Calculated properties

When orthorhombic CsLi2Sb (space group Amm2, no. 38) is calculated with DFT (PBEsol), the shear modulus (Hill average) is 8.90 GPa, the Young's modulus (Hill average) is 22.74 GPa, the Poisson's ratio (Hill average) is 0.277, the longitudinal speed of sound in a polycrystal is 2.872 km/s and the transverse speed of sound in a polycrystal is 1.595 km/s. We ran HISS on tetragonal YScGa2O4Se2 (space group I4mm, no. 107) and found that its calculated band gap is 2.49 eV. We ran DFT (PBEsol) on CaRu2GeP (space group I4mm) and found that its volume is 16.6 Å³ per atom. When Ge-III is calculated with hybrid DFT (HSE06), the calculated band gap is 0.97 eV. We ran SevenNet-0 (machine-learned potential) on cubic BNbO4 (space group F-43m, no. 216) (+2% biaxial strain parallel to (001)) and found that its energy relative to the unstrained cell is 4.728 meV/atom and its mean in-plane stress, positive in tension is 2.039 GPa. When cubic KLiO (space group F-43m, no. 216) (keeping the LiAgO lattice) is calculated with hybrid DFT (HSE06), the calculated band gap is 4.86 eV. When tetragonal Cu3PtGa4 (space group P4/mmm, no. 123) is calculated with optB88-vdW (remark: doubtful), the density of states within about 0.2 eV of the Fermi level is 0.337 states/eV per atom. We ran rev-vdW-DF2 on Pd4Pt4Ag (space group I4/mmm) and found that its density of states within about 0.4 eV of the Fermi level is 1.452 states/eV per atom. We ran DFT (PBEsol) on orthorhombic Ca3SiO (space group Imma, no. 74) (+1% biaxial strain parallel to (001)) (remark: without LO-TO splitting) and found that its highest zone-center phonon is 383 cm⁻¹. When monoclinic Ti2NbC2 (space group C2/c, no. 15) is calculated with DFT (PBEsol), the lowest optical phonon at the zone centre (negative if imaginary) is 173.3 cm⁻¹, the electron-phonon coupling constant λ is 0.380 and the electrons' mean free path at 300 K is 5.947 nm. We ran PET-OMAD-S (machine-learned potential) on cubic BaSrMg4 (space group F-43m, no. 216) and found that its bulk modulus is 22 GPa. When tetragonal BaFe2PAs (space group I4mm, no. 107) (+1.5% [100] uniaxial strain, lateral dimensions fixed) is calculated with DFT (r2SCAN), the density of states within about 0.2 eV of the Fermi level is 0.554 states/eV per atom, the energy relative to the unstrained cell is 2.406 meV/atom and the uniaxial stress, positive in tension is 2.709 GPa. When orthorhombic Hf2TaAlC4 (space group Pmmm, no. 47) is calculated with sX-LDA, the density of states within about 0.2 eV of the Fermi level is 0.104 states/eV per atom. We ran DD-RSH-CAM on monoclinic GaSCl (space group P2_1/m, no. 11) (keeping the AlSCl lattice) and found that its calculated smallest direct gap is 5.768 eV. We ran r2SCAN+rVV10 on orthorhombic Zr3Co4Ge4 (space group Immm, no. 71) (-1.6% biaxial strain parallel to (001)) and found that its calculated band gap is 0.00 eV. We ran MACE-MPA-0 (machine-learned potential) on NaSrLaBr6 (space group P3) (remark: without LO-TO splitting) and found that its highest zone-center phonon is 140 cm⁻¹.